Simulation summary

According to DFT-PBEsol, Cu3Ag3Sn2 [Pmm2] (-1% biaxial strain in the (001) plane) has an electronic density of states near the Fermi level (within about 0.2 eV) of 0.272 states/eV per atom and an average of the two in-plane principal stresses (tension taken as positive) of -1.228 GPa.
At the DFT-PBE level, CsPbI2Br [#47] (started as P21/m) (remark: doubtful: it includes the strain energy of another functional's geometry) shows an enthalpy of formation of -1.2 eV atom⁻¹.